Calculated properties

r2SCAN gives trigonal strontium magnesium arsenide (SrMg2As2) (P-3m1) a crystal density of 3.80 g/cc, a signed distance to the hull of all other phases (positive above) of -125 meV atom⁻¹ and a cohesive energy of the solid of 3.35 eV/atom.

r2SCAN gives trigonal La2CF (P-3m1) a crystal density of 5.75 g/cc, a cohesive energy of the solid of 5.74 eV/atom and a density of states at the Fermi level of 0.424 per eV per atom.

Measurements on TlSn2I5 (I4/mcm) find a density of 6.1 g/cm³. r2SCAN+rVV10 gives tetragonal thallium tin iodide (TlSn2I5) (I4/mcm) a crystal density of 6.06 g/cc, a signed distance to the hull of all other phases (positive above) of 4 meV atom⁻¹ and a cohesive energy of the solid of 2.64 eV/atom.

r2SCAN gives trigonal PdAuPb2 intermetallic (P-3m1) a crystal density of 12.51 g/cc, a signed distance to the hull of all other phases (positive above) of -2 meV atom⁻¹ and a density of states at the Fermi level of 0.38 per eV per atom.

r2SCAN predicts that cubic MgIr2Al intermetallic (Fm-3m) (spin polarization neglected) has a crystal density of 12.98 g/cc and a density of states at the Fermi level of 0.233 per eV per atom.

r2SCAN+U gives cubic calcium copper cobalt oxide (CaCu3Co4O12) (Im-3) a crystal density of 6.14 g/cc, a signed distance to the hull of all other phases (positive above) of 47 meV atom⁻¹ and a density of states at the Fermi level of 0.39 per eV per atom.

r2SCAN+rVV10 predicts that Cd2SbP2Br (C2/c) has a crystal density of 5.18 g/cc, a signed distance to the hull of all other phases (positive above) of 31 meV atom⁻¹ and a cohesive energy of the solid of 2.68 eV/atom.

r2SCAN gives hexagonal TmNi2In intermetallic (P6_3/mmc) (spin polarization neglected) a crystal density of 9.83 g/cc and a density of states at the Fermi level of 0.713 per eV per atom.

In the lab, Li2TiO3 (β, C2/c) shows a density of 3.412 g/cm³ (ceramic, biphasic sample, nominal 50 mol% Li2TiO3 in Li4SiO4, XRD Rietveld refinement). r2SCAN+U gives monoclinic lithium titanium oxide (Li2TiO3) (C2/c) a crystal density of 3.52 g/cc and a signed distance to the hull of all other phases (positive above) of 5 meV atom⁻¹.

r2SCAN predicts that rhombohedral rubidium calcium lutetium fluoride (Rb7CaLu6F27) (R3) has a crystal density of 5.19 g/cc, a signed distance to the hull of all other phases (positive above) of 76 meV atom⁻¹ and a cohesive energy of the solid of 5.24 eV/atom.

In the lab, LaN (Fm-3m) shows a cohesive energy of 289 kcal/mol (six-coordinate structure). In the lab, LaN (cubic, Fm-3m) shows a density of 6.73 g/cm³ (298 K). r2SCAN predicts that wurtzite LaN has a crystal density of 5.79 g/cc and a cohesive energy of the solid of 5.86 eV/atom.

PBEsol predicts that monoclinic La2Cu intermetallic (C2/m) has a crystal density of 6.77 g/cc and a density of states at the Fermi level of 1.22 per eV per atom.

r2SCAN+rVV10 predicts that trigonal titanium indium nitride (Ti2In12N) (P-3m1) has a crystal density of 7.39 g/cc, a cohesive energy of the solid of 3.39 eV/atom and a density of states at the Fermi level of 0.494 per eV per atom.

r2SCAN predicts that orthorhombic magnesium aluminum silicide (MgAlSi) (Pnma) has a crystal density of 2.52 g/cc, a signed distance to the hull of all other phases (positive above) of 76 meV atom⁻¹, a cohesive energy of the solid of 3.35 eV/atom and a density of states at the Fermi level of 0.24 per eV per atom.

r2SCAN+rVV10 predicts that NiAs-type LaI has a crystal density of 6.73 g/cc and a cohesive energy of the solid of 4.13 eV/atom.

r2SCAN predicts that rhombohedral Ba2IrAl intermetallic (R3m) has a crystal density of 5.49 g/cc and a cohesive energy of the solid of 4.13 eV/atom.

PBEsol predicts that orthorhombic Li2LuNi intermetallic (Cmcm) has a crystal density of 5.28 g/cc and a density of states at the Fermi level of 0.57 per eV per atom.

r2SCAN predicts that tetragonal molybdenum nickel germanide (Mo5NiGe2) (I4/mcm) has a crystal density of 9.77 g/cc, a signed distance to the hull of all other phases (positive above) of 88 meV atom⁻¹, a cohesive energy of the solid of 5.15 eV/atom and a density of states at the Fermi level of 0.68 per eV per atom.

PBE gives orthorhombic Ca2Au2Bi intermetallic (Cmmm) a crystal density of 8.73 g/cc, a signed distance to the hull of all other phases (positive above) of -12 meV atom⁻¹, a cohesive energy of the solid of 3.27 eV/atom and a density of states at the Fermi level of 0.28 per eV per atom.

r2SCAN predicts that cubic Sc2TcAu intermetallic (Fm-3m) has a crystal density of 9.02 g/cc, a signed distance to the hull of all other phases (positive above) of 62 meV atom⁻¹, a cohesive energy of the solid of 4.98 eV/atom and a density of states at the Fermi level of 0.31 per eV per atom.

r2SCAN predicts that tetragonal radium tin phosphide (RaSn2P2) (I4_1/amd) has a crystal density of 5.59 g/cc, a signed distance to the hull of all other phases (positive above) of 71 meV atom⁻¹ and a cohesive energy of the solid of 3.44 eV/atom.

r2SCAN+rVV10 predicts that tetragonal sodium palladium hydride (Na2PdH4) (I4/mmm) has a crystal density of 2.93 g/cc, a signed distance to the hull of all other phases (positive above) of -4 meV atom⁻¹ and a cohesive energy of the solid of 2.60 eV/atom.

r2SCAN gives triclinic Na2Pd(CN)4 (P-1) a crystal density of 2.26 g/cc, a signed distance to the hull of all other phases (positive above) of 136 meV atom⁻¹ and a cohesive energy of the solid of 5.21 eV/atom.

r2SCAN+rVV10 predicts that orthorhombic Ag2ZnBr3Cl (Pmn2_1) has a crystal density of 4.89 g/cc, a signed distance to the hull of all other phases (positive above) of 43 meV atom⁻¹ and a cohesive energy of the solid of 2.70 eV/atom.